Simulation summary

crystal, space group, system, method, remark, specific surface energy [J/m²]
RuRh2Pt, I4/mmm, "(100) surface, 3.8 Å film", PBEsol, -, 2.86
monoclinic ordered BeHg₀.₅Zn₀.₅Se₂, "Cm, No. 8", "(010) slab, 9.7-Å-thick slab", r²SCAN+D3(BJ), -, 0.40
Nb2RhCo2, P4/mbm, "(100) surface, 13.5 Å film", HSE06, doubtful: it includes the strain energy of another functional's geometry, 2.94
triclinic Ag₇Al₃, "P1̄, No. 2", "(100) slab, 7.8-Å-thick slab", EAM (force field), -, 1.08